compound & space group & case & theory & remark & result \\
\hline
rhombohedral Au₂SrZn & #166 & in the SrRh₂Zn lattice & DFT (PBEsol) & - & lowest optical phonon at the zone centre (negative if imaginary) 72.36 cm⁻¹; resistivity from phonons at 300 K (in the basal plane) 8.489 μΩ cm; resistivity from phonons at 300 K (along c) 33.56 μΩ cm; electron-phonon coupling constant λ 0.368; electrons' mean free path at 300 K 11.67 nm \\
cubic In₂Ni & #225 & biaxially strained by +1% in the (001) plane & SevenNet-l3i5 (machine-learned potential) & - & lowest optical phonon at the zone centre (negative if imaginary) 109.4 cm⁻¹ \\
Ag2PbBr4 & C2/m & -0.75% biaxial strain in the (010) plane & GFN1-xTB (tight binding) & doubtful: it relaxed to a cell whose proportions differ from the given one's by over 8% & lowest optical phonon at the zone centre (negative if imaginary) 28.83 cm⁻¹ \\
V3IrGeSi3 & R3 & - & hybrid DFT (HSE06) & - & lowest optical phonon at the zone centre (negative if imaginary) 134.7 cm⁻¹ \\